Calculated properties

Task: estimate the r2SCAN result for an O atom (neighbours Ga at 1.85 Å (which has 4 O), Ga at 1.91 Å (4 O), Ga at 2.05 Å (4 O); 2.38 Å from the defect) at an O vacancy holding two H (charge 0; as two H on metals; the missing O was bonded to 3 Ga and 1 Zn; nearest metals Ga at 1.7 Å, Ga at 2.0 Å, Ga at 2.4 Å, Zn at 2.7 Å and Ga at 3.5 Å) in amorphous In-Ga-Zn oxide (In:Ga:Zn = 1:4:1) (remark: such values missed their lab check; a learned potential made the glass).
Answer: ¹⁷O QCC (C_Q) 6.31 MHz and electric field gradient asymmetry parameter 0.59

Task: estimate the DD-PBE0 on HSE06 geometries result for Hf on Si's site next to Hf on Si's site in β-Si3N4 in P63/m (charge -1, spin 1/2, about C1 symmetry, nucleus: Hf with 5 N at 1.98 to 2.79 Å, part of the defect and with the most spin, mean of 2 alike).
Answer: Voronoi spin population of the atom 0.284 electrons

Q: What does r2SCAN give for an ordered substitutional alloy with Cd occupying 1/16 of the Ru sites in Ru in P6_3/mmc, no. 194 (charge-neutral Ru15Cd cell with P-6m2 symmetry, under [0001] uniaxial tensile stress, remaining stresses zero) (remark: run without spin, though a magnetic state lies lower at the highest stress)?
A: The ΔV/V_0 at 1% tensile strain is 0.5 %, the ΔV/V_0 at 2.5% tensile strain is 1.3 %, the ΔV/V_0 at 5% tensile strain is 2.8 %, the ΔV/V_0 at 7.5% tensile strain is 4.2 %, the ΔV/V_0 at 10% tensile strain is 5.7 % and the ΔV/V_0 at 12.5% tensile strain is 7.1 %.

Q: What does r2SCAN give for a Zn atom (bonded to 5 O; 2.59 Å from the defect) at an O vacancy holding two H (charge +2; as one H on metal and a hydroxyl; the missing O was bonded to 2 In and 2 Zn; nearest metals In at 1.9 Å, Zn at 2.1 Å, Zn at 2.2 Å, Ga at 3.1 Å and In at 3.2 Å) in amorphous In-Ga-Zn oxide (In:Ga:Zn = 1:1:4) (remark: such values missed their lab check; a learned potential made the glass)?
A: The QCC C_Q for Zn-67 is 17.6 MHz and the electric field gradient asymmetry parameter is 0.54.

Task: estimate the PBEsol on HSE06 geometries result for Si incorporated on the Al sublattice adjacent to C incorporated on the N sublattice (Si(Al)–C(N)) in wurtzite AlN (charge +1, spin 1/2, about Cs symmetry, nucleus: C with 1 Si at 1.82 Å and 3 Al at 1.99 to 2.11 Å, part of the defect and with the most spin).
Answer: isotropic HFCC for ¹³C 27.2 MHz, dipolar ¹³C hyperfine coupling constant T (A∥ = a_iso + 2T) 45.6 MHz and Voronoi spin population of the atom 0.509 electrons

Task: estimate the r2SCAN+rVV10 result for Sc/V co-substituted HfO2 (monoclinic, P21/c) with cation fractions of 6.25% and 6.25%, respectively (zero pressure, one Hf28Sc2V2O64 SQS) (remark: not checked against measurements).
Answer: total energy difference with respect to the polar Pca2_1 polymorph -42.6 meV per formula unit

Task: estimate the PBEsol on HSE06 geometries result for a P-on-In antisite defect adjacent to Mg incorporated on the In sublattice (P(In)–Mg(In)) in zinc-blende InP (charge 0, spin 1/2, about C1 symmetry, nucleus: Mg with 4 P at 2.50 to 2.64 Å, part of the defect, 4.78 Å from the atom with the most spin) (remark: the isotropic part lacks core polarization).
Answer: isotropic HFCC of magnesium-25 0.27 MHz and b(²⁵Mg) = (A∥ − a)/2 -0.02 MHz

Task: estimate the r2SCAN result for an O atom (bonded to 3 Ga; 3.26 Å from the defect) at an O vacancy holding two H (charge 0; as two H on metals; the missing O was bonded to 3 Ga; nearest metals Ga at 1.7 Å, Ga at 1.9 Å, Ga at 2.3 Å, Ga at 3.3 Å and Ga at 3.4 Å) in amorphous gallium-zinc oxide (5:1 Ga:Zn) (remark: such values missed their lab check; a learned potential made the glass).
Answer: ¹⁷O QCC (C_Q) 6.46 MHz and electric field gradient asymmetry parameter 0.23

Q: What does PBEsol give for germanium at the coincidence interface joining Ru(0001) to bcc Ta(110) (interfacial solute density of one atom per 0.76 nm², 6:5 surface cells in coincidence at 19.5°, tantalum layer strained by 0.2% and -1.8%) (remark: the same calculation in r2SCAN missed its lab check; an idealized interface, with no sites tried inside the Ta; the conductor would break within itself first)?
A: The Rice-Wang ΔW_sep per solute, solute retained on the cleaved Ta surface (< 0 embrittling) is -0.43 eV.

Task: estimate the HSE06 on r2SCAN+rVV10 geometries result for cation–anion codoped Pca2₁ HfO2 (Y on 3.12% of cation sites, H on 1.56% of anion sites) (stress-free, single Hf31YO63H special quasirandom structure, collective polarization reversal through the Pbcm intermediate with oxygen crossing the cation planes).
Answer: theoretical band-gap energy (at the transition state) 5.9 eV

Q: What does rev-vdW-DF2 give for the decomposition of SiH4* to SiH3* + H* over silicon-terminated tetragonal MoSi2(112) with preadsorbed chlorine (4.8 atoms/nm²) (periodic surface cell of 1.24 square nanometres) (remark: the saddle has no imaginary mode on a rigid slab)?
A: The d_TS(Si-H), breaking bond is 1.86 Å, the total net Bader charge of the adsorbed species in the TS geometry is -0.05 e and the ZPE difference between transition state and initial state is -0.03 eV.

Task: estimate the r2SCAN+rVV10 result for the reaction AlCH3(g) + H* → AlH(CH3)* (insertion in a surface bond) at a surface In atom on H/InN(0001) (fractional H surface coverage 0.75, slab supercell with 1.30 nm² surface area per side) (remark: a carrier lies partly on the slab's underside).
Answer: Bader charge on the reacting In atom in the transition state 0.89 e, Bader charge on the reacting H atom in the transition state -0.70 e and Bader charge on the reacting Al atom in the transition state 2.25 e

Q: What does r2SCAN give for WC in P-6m2, no. 187 (WC-type phase, hydrostatically compressed to 8 GPa, then stretched along [0001], other stresses kept at their preload values, stress and strain measured from the preloaded state) (remark: past the first instability in r2SCAN)?
A: The strain enthalpy at 15% tensile strain is 528.0 meV atom⁻¹, the strain enthalpy at 17.5% tensile strain is 684.6 meV atom⁻¹, the strain enthalpy at 20% tensile strain is 850.8 meV atom⁻¹, the strain enthalpy at 22.5% tensile strain is 1022.6 meV atom⁻¹, the strain enthalpy at 25% tensile strain is 1196.6 meV atom⁻¹ and the strain enthalpy at 27.5% tensile strain is 1370.8 meV atom⁻¹.

Task: estimate the PBEsol (partly with r2SCAN force constants) + T-matrix and Boltzmann transport result for Cr incorporated on the In sublattice (Cr(In)) in zinc-blende InAs (q = +1, 2 unpaired spins, without phonon-carrier scattering) (remark: the same calculation in r2SCAN missed its lab check on dopants that give free carriers; the defect's scattering is probably a little low; leaves out scattering by the defect's spin or reorientation; the host's gap nearly or wholly closes in this functional; sensitive to a small gap between the defect's levels).
Answer: defect concentration for a 10% reduction in lattice thermal conductivity at 300 K 1.7e+19 cm^-3 and defect concentration for a 50% reduction in lattice thermal conductivity at 300 K 2.8e+20 cm^-3

Task: estimate the PW6B95-D3(BJ)//ωB97X-D3(BJ) result for the gas-phase reaction MoH2Cp2 + Si(OH)(CH3)(OSiH3)2 → MoH(OSi(CH3)(OSiH3)2)Cp2 + H2 (second reactant: a molecular model of a silanol beside a methyl; surface modeled: a low-k organosilicate) (remark: not checked against measurements).
Answer: molar reaction enthalpy Δ_rH at T = 298 K -17.3 kJ/mol

Q: What does harmonic transition-state theory on RPBE//rev-vdW-DF2 give for the reaction Ti(CH3)Cl3* + Si* → Ti(CH3)Cl2* + SiCl* on Si/Ti-terminated C54-TiSi2(131) (axes a < b < c) (remark: the barrier may be too low, as DFT didn't follow the whole path)?
A: The log10 of the forward rate constant in site⁻¹ s⁻¹ at 200 °C and unit coverages is 5.0, the log10 of the forward rate constant in site⁻¹ s⁻¹ at 300 °C and unit coverages is 6.5, the log10 of the forward rate constant in site⁻¹ s⁻¹ at 400 °C and unit coverages is 7.6 and the common logarithm of the rate constant of the back reaction in s⁻¹ per site, at 300 °C and unit coverages is 2.6.